Sr₂ZnAsBi (Cmc2₁) / PBEsol / formation energy from the elements -0.83 eV per atom
CsIF₆ (cesium hexafluoroiodate(V)) (R3̄), -1% biaxial strain in the (10-10) plane / r2SCAN / computed minimum direct band gap 4.392 eV
Sr₂Sn₄Te₅S (C2/m) / MACE-MPA-0 (machine-learned potential) (remark: without LO-TO splitting) / top zone-centre optical mode 192 cm-1
potassium sodium phosphide (KNa₂P) (Pmmn) / HSE06 / volumetric mass density 1.716 g/cc / average distance from each atom to its closest neighbor 3.062 angstrom / unit-cell edge length a 4.923 angstrom / b 6.444 angstrom / lattice constant c 7.082 angstrom / avg. NN distance at the K site (16 neighbors) 3.827 angstrom